* Ga₃Al₂SbN₃As₃ (space group No. 157): PBEsol heat of formation -0.03 eV/atom
* Mg6MnGa2 (space group P-62m): LDA (remark: not the ground state; doubtful: it includes the strain energy of another functional's geometry) heat of formation 0.09 eV/atom
* Cd2Si2PAs3 (space group C2): vdW-DF3-opt2 heat of formation -0.11 eV/atom
* Pt2NiAl3 (space group R3m): PBEsol heat of formation -0.63 eV/atom
* ScTe₃ (space group No. 63), atomically thin sheet, 1-layer: r2SCAN (remark: doubtful: it includes the strain energy of another functional's geometry) heat of formation -0.79 eV/atom
* Cs₂CdGeS₄ (space group No. 82): MACE-MPA-0 (machine-learned potential) heat of formation -0.84 eV/atom
* Ti₂TaSi₆ (space group No. 21): r2SCAN heat of formation -0.52 eV/atom
* Y₄HfZr₂O₁₂ (space group No. 2): r²SCAN+rVV10 (remark: doubtful: it includes the strain energy of another functional's geometry) heat of formation -3.99 eV/atom